Calculated properties

Task: estimate the optB86b-vdW result for Na2AgAuF4 [Pm].
Answer: electronic DOS in a window of about ±0.4 eV centered on the Fermi energy 0.246 states/eV per atom

Task: estimate the DFT (PBEsol) result for Pd5Co [P4/mmm] (with the lattice vectors of Rh5Co).
Answer: electronic DOS in a window of about ±0.4 eV centered on the Fermi energy 1.323 states/eV per atom, maximum phonon frequency at Γ (simulation cell) 291.4 cm-1 and maximum site-projected spin moment 1.992 Bohr magnetons

Task: estimate the r2SCAN+SOC result for PdCl3F [Cm].
Answer: electronic DOS in a window of about ±0.4 eV centered on the Fermi energy 0.551 states/eV per atom and mixing energy relative to PdF4 and PdCl4 in the I41md structure 14.96 meV/atom

Task: estimate the r2SCAN meta-GGA result for Mo2IrRh [P4/mmm].
Answer: electronic DOS in a window of about ±0.4 eV centered on the Fermi energy 0.570 states/eV per atom, maximum phonon frequency at Γ (simulation cell) 221.0 cm-1 and mixing energy relative to MoIr and MoRh in the P4/mmm structure -6.329 meV/atom

Task: estimate the DFT (PBEsol) result for PdSi [P4/nmm].
Answer: electronic DOS in a window of about ±0.4 eV centered on the Fermi energy 0.262 states/eV per atom, orientationally averaged unscreened plasma frequency 5.413 eV, intraband plasma energy for polarisation parallel to the basal plane 5.137 eV, Drude ħω_p (c-axis component) 5.926 eV, direction-averaged ρλ 14.50 10⁻¹⁶ Ω m² and resistivity–mean free path product in the basal plane 16.83 10⁻¹⁶ Ω m²

Task: estimate the r2SCAN meta-GGA result for Sr2SnGe2 [P2/m].
Answer: electronic DOS in a window of about ±0.4 eV centered on the Fermi energy 0.343 states/eV per atom

Task: estimate the r2SCAN meta-GGA result for Co6Zn3Si2Ge [Cmmm] (+1% (001) biaxial strain).
Answer: electronic DOS in a window of about ±0.4 eV centered on the Fermi energy 0.536 states/eV per atom, strain energy per atom 1.051 meV/atom and average in-plane stress (tensile positive) 2.077 GPa

Task: estimate the r2SCAN meta-GGA result for Mo2WH3 [Cmcm].
Answer: electronic DOS in a window of about ±0.4 eV centered on the Fermi energy 0.418 states/eV per atom, maximum phonon frequency at Γ (simulation cell) 1082 cm-1 and mixing energy relative to WH and MoH in the P63/mmc structure -1.056 meV/atom

Task: estimate the SOGGA result for CuAuMg6Zn4 [Imm2].
Answer: electronic DOS in a window of about ±0.4 eV centered on the Fermi energy 0.253 states/eV per atom

Task: estimate the r2SCAN meta-GGA result for Ti6Mo2Cu3Ni [I4mm].
Answer: electronic DOS in a window of about ±0.4 eV centered on the Fermi energy 1.060 states/eV per atom and maximum phonon frequency at Γ (simulation cell) 288.2 cm-1

Task: estimate the r2SCAN meta-GGA result for V2MnIr2Ru [I4mm] (remark: doubtful: it relaxed to a cell whose proportions differ from the given one's by over 8%).
Answer: electronic DOS in a window of about ±0.4 eV centered on the Fermi energy 0.785 states/eV per atom, degree of spin polarisation around EF 58.67 %, Hill shear modulus 79.61 GPa, modulus of elasticity (Hill average) 214.9 GPa, maximum phonon frequency at Γ (simulation cell) 301.1 cm-1 and maximum site-projected spin moment 3.965 Bohr magnetons

Task: estimate the HSE06 hybrid DFT result for ScCo2NiC [P4/mmm].
Answer: electronic DOS in a window of about ±0.4 eV centered on the Fermi energy 0.276 states/eV per atom